Computed values

Compound, Symmetry, Theory, Computed max. energy gap near EF [eV], Computed E_gap (HOMO-LUMO) [eV]
CaAgF3, R3c, hybrid DFT (HSE06), 4.306, 4.306